Simulation summary

Formula, System, Theory, Remark, Result
amorphous MoO3 with 4.1 OH/nm² (model of the native oxide on Mo), "reaction O-H* + Ru(C6H6)(chd) → O-Ru(chd)(C6H6·H)* (Ru(C6H6)(chd) = (benzene)(1,3-cyclohexadiene)ruthenium), 1.46 nm² cell, gas at 10 Pa", transition-state theory on rev-vdW-DF2//r2SCAN+rVV10, "this method missed its lab check on sticking probabilities; a lower path may exist; from a constrained structure, not a true saddle; its electronic state is in doubt; one patch of a glass that a learned potential made; the product can fall back, so it assumes a further step that takes 1 s; with estimated vibrations", "log10 of the net rate per site in s⁻¹ at 150 °C, for this reaction in the absence of competing ones -12.2; log10 of the net rate per site in s⁻¹ at 250 °C, for this reaction in the absence of competing ones -9.3; log10 of the net rate per site in s⁻¹ at 350 °C, for this reaction in the absence of competing ones -8.3; log10 of the net rate per site in s⁻¹ at 450 °C, for this reaction in the absence of competing ones -8.9"
clean TiN(100), "reaction Zr(NMe2)4 → C8H23N4Zr* + H* (by C-H scission, with the H going to the surface's N; Zr(NMe2)4 = tetrakis(dimethylamido)zirconium), 1.16 nm² cell, gas at 10 Pa", transition-state theory on optB88-vdW//r2SCAN+rVV10, "r2SCAN+rVV10 missed its lab check on sticking probabilities; the product can fall back, so it assumes a further step that takes 1 s; with estimated vibrations", "log10 of the net rate per site in s⁻¹ at 150 °C, for this reaction in the absence of competing ones -15.2; log10 of the net rate per site in s⁻¹ at 250 °C, for this reaction in the absence of competing ones -12.6; log10 of the net rate per site in s⁻¹ at 350 °C, for this reaction in the absence of competing ones -10.8; log10 of the net rate per site in s⁻¹ at 450 °C, for this reaction in the absence of competing ones -9.7"
clean tungsten (110) surface, "reaction HfCp(NMe2)3 → C11H22HfN3* + H* (by C-H scission; HfCp(NMe2)3 = (cyclopentadienyl)tris(dimethylamido)hafnium) at a full inhibitor layer of CF3COOH (bound by CF3COOH → C2OF3* + O* + ½ H2; 3.4 per nm²), 1.48 nm² cell, gas at 10 Pa", transition-state theory on optB88-vdW//r2SCAN+rVV10, "not checked against measurements; a product has no bond to the surface, and might desorb; assumes that the H is carried off; the adsorbed precursor is ionized, so this holds only at about one per cell; with estimated vibrations", "log10 of the net rate per site in s⁻¹ at 150 °C, for this reaction in the absence of competing ones 4.1; log10 of the net rate per site in s⁻¹ at 250 °C, for this reaction in the absence of competing ones 4.1; log10 of the net rate per site in s⁻¹ at 350 °C, for this reaction in the absence of competing ones 4.0"
amorphous WO3 with 4.1 OH per nm² (a model of tungsten's native oxide), "reaction MoCl5 → MoCl4* + Cl* at a full inhibitor layer of (dimethylamino)trimethylsilane (bound by SiMe3(NMe2) + H* → SiC3H9* + C2H7N; 2.7 per nm²), 1.46 nm² cell, gas at 10 Pa", transition-state theory on HSE06-D3(BJ)//r2SCAN+rVV10, "not checked against measurements; a higher saddle may lie on the way; a surface atom is drawn up, over an unknown barrier; an unconfirmed saddle; one patch of a glass that a learned potential made; the product can fall back, so it assumes a further step that takes 1 s; with estimated vibrations", "log10 of the net rate per site in s⁻¹ at 250 °C, for this reaction in the absence of competing ones -8.8; log10 of the net rate per site in s⁻¹ at 400 °C, for this reaction in the absence of competing ones -9.8; log10 of the net rate per site in s⁻¹ at 550 °C, for this reaction in the absence of competing ones -10.5"
clean ruthenium (0001) surface, "reaction [C5H7O2]* + Ru(cymene)(chd) → [C5H7O2]Ru(cymene)* + chd (Ru(cymene)(chd) = (1,3-cyclohexadiene)(p-cymene)ruthenium) at a full inhibitor layer of acetylacetone (enol) (bound by Hacac → C5H7O2* + ½ H2; 2.5 per nm²), 1.57 nm² cell, gas at 10 Pa", transition-state theory on rev-vdW-DF2//r2SCAN+rVV10, "not checked against measurements; from a constrained structure, not a true saddle; other bonds change too; the products lie above the transition state; with estimated vibrations", "log10 of the net rate per site in s⁻¹ at 150 °C, for this reaction in the absence of competing ones -26.9; log10 of the net rate per site in s⁻¹ at 250 °C, for this reaction in the absence of competing ones -21.8; log10 of the net rate per site in s⁻¹ at 350 °C, for this reaction in the absence of competing ones -18.3"
a-Si3N4 surface bearing 4.3 NH2 groups and 4.3 NH groups per nm², "reaction N-H* + MoO2(acac)2 → N-MoO2(acac)* + Hacac (MoO2(acac)2 = bis(acetylacetonato)dioxomolybdenum) at a full inhibitor layer of acetylacetone (enol) (bound by Hacac + NH2* → C5H7O2* + NH3; 3.4 per nm²), 1.16 nm² cell, gas at 10 Pa", transition-state theory on optB88-vdW//r2SCAN+rVV10, "not checked against measurements; crowded by its periodic images; from a constrained structure, not a true saddle; its edge-sharing tetrahedra may be unusually reactive; one patch of a glass that a learned potential made; the final products' energy is unknown; the slab has a lower form; with estimated vibrations", "log10 of the net rate per site in s⁻¹ at 150 °C, for this reaction in the absence of competing ones -44.0; log10 of the net rate per site in s⁻¹ at 250 °C, for this reaction in the absence of competing ones -35.9; log10 of the net rate per site in s⁻¹ at 350 °C, for this reaction in the absence of competing ones -30.6"
bare Cu(111), "reaction Ru(dmbd)(CO)3 → Ru(dmbd)(CO)2* + CO* (Ru(dmbd)(CO)3 = tricarbonyl(2,3-dimethylbutadiene)ruthenium) at a full inhibitor layer of 3-hexyne (bound by hexyne → C6H9* + ½ H2; 2.7 per nm²), less one molecule per cell,, 1.48 nm² cell, gas at 10 Pa", transition-state theory on optB88-vdW//r2SCAN+rVV10, "not checked against measurements; from a constrained structure, not a true saddle; the inhibitors move aside, over an unknown barrier; the product can fall back, so it assumes a further step that takes 1 s; the top may be a constrained point on the way into the layer; with estimated vibrations", "log10 of the net rate per site in s⁻¹ at 150 °C, for this reaction in the absence of competing ones -13.7; log10 of the net rate per site in s⁻¹ at 250 °C, for this reaction in the absence of competing ones -14.2; log10 of the net rate per site in s⁻¹ at 350 °C, for this reaction in the absence of competing ones -14.6"
amorphous SiO2 with 4.1 OH per nm², "reaction [C2H2N3]* + HfCp(NMe2)3 → NMe2* + [C2H2N3]Hf(C5H5)(NMe2)2 (HfCp(NMe2)3 = (cyclopentadienyl)tris(dimethylamido)hafnium) at a full inhibitor layer of 1,2,4-triazole (bound by triazole + OH* → C2H2N3* + H2O; 3.4 per nm²), 1.45 nm² cell, gas at 10 Pa", transition-state theory on HSE06-D3(BJ)//r2SCAN+rVV10, not checked against measurements; a higher saddle may lie on the way; an unconfirmed saddle; one patch of a glass that a learned potential made; the by-product is still bonded; the separated products may be too high; the slab has a lower form; with estimated vibrations, "log10 of the net rate per site in s⁻¹ at 150 °C, for this reaction in the absence of competing ones 0.3; log10 of the net rate per site in s⁻¹ at 250 °C, for this reaction in the absence of competing ones -0.6; log10 of the net rate per site in s⁻¹ at 350 °C, for this reaction in the absence of competing ones -1.1"
bare Mo(110), "reaction Mo(cht)(CO)3 → Mo(cht)(CO)2* + CO* (Mo(cht)(CO)3 = tricarbonyl(cycloheptatriene)molybdenum), 1.12 nm² cell, gas at 10 Pa", transition-state theory on optB88-vdW//r2SCAN+rVV10, "r2SCAN+rVV10 missed its lab check on sticking probabilities; a higher saddle may lie on the way; the adsorbed molecule has a nearly broken bond; the product can fall back, so it assumes a further step that takes 1 s", "log10 of the net rate per site in s⁻¹ at 150 °C, for this reaction in the absence of competing ones 2.7; log10 of the net rate per site in s⁻¹ at 250 °C, for this reaction in the absence of competing ones 2.2; log10 of the net rate per site in s⁻¹ at 350 °C, for this reaction in the absence of competing ones 1.8; log10 of the net rate per site in s⁻¹ at 450 °C, for this reaction in the absence of competing ones 1.5"
2×1-reconstructed Si(100) with both atoms of each dimer terminated by one H apiece, "reaction Ru(tmm)(CO)3 → Ru(tmm)(CO)2* + CO (Ru(tmm)(CO)3 = tricarbonyl(trimethylenemethane)ruthenium), 1.18 nm² cell, gas at 10 Pa", transition-state theory on optB88-vdW//r2SCAN+rVV10, r2SCAN+rVV10 missed its lab check on sticking probabilities; with estimated vibrations, "log10 of the net rate per site in s⁻¹ at 150 °C, for this reaction in the absence of competing ones -12.7; log10 of the net rate per site in s⁻¹ at 250 °C, for this reaction in the absence of competing ones -10.2; log10 of the net rate per site in s⁻¹ at 350 °C, for this reaction in the absence of competing ones -8.4; log10 of the net rate per site in s⁻¹ at 450 °C, for this reaction in the absence of competing ones -7.1"
a-Al2O3 with a surface OH coverage of 7.2 per nm², "reaction [C6H5S]* + MoO2Cl2 → Cl* + [C6H5S]MoO2Cl at a full inhibitor layer of benzenethiol (bound by PhSH + OH* → C6H5S* + H2O; 2.7 per nm²), less one molecule per cell,, 1.11 nm² cell, gas at 10 Pa", transition-state theory on ωB97M-V//r2SCAN+rVV10, "not checked against measurements; from a constrained structure, not a true saddle; one patch of a glass that a learned potential made; the slab has a lower form; the true top may be higher; with estimated vibrations", "log10 of the net rate per site in s⁻¹ at 250 °C, for this reaction in the absence of competing ones 3.4; log10 of the net rate per site in s⁻¹ at 400 °C, for this reaction in the absence of competing ones 2.7; log10 of the net rate per site in s⁻¹ at 550 °C, for this reaction in the absence of competing ones 2.2"
a-HfO2 with a surface OH coverage of 6.7 per nm², "reaction [C4H10O3P]H* + Hf(OtBu)4 → [C4H10O3P]Hf(OtBu)3* + tBuOH (Hf(OtBu)4 = tetrakis(tert-butoxo)hafnium) at a full inhibitor layer of butylphosphonic acid (bound by BuPO3H2 + OH* → PC4H10O3* + H2O; 3.3 per nm²), 1.19 nm² cell, gas at 10 Pa", transition-state theory on ωB97M-V//r2SCAN+rVV10, not checked against measurements; crowded by its periodic images; one patch of a glass that a learned potential made; with estimated vibrations, "log10 of the net rate per site in s⁻¹ at 150 °C, for this reaction in the absence of competing ones -8.5; log10 of the net rate per site in s⁻¹ at 250 °C, for this reaction in the absence of competing ones -8.1; log10 of the net rate per site in s⁻¹ at 350 °C, for this reaction in the absence of competing ones -7.9"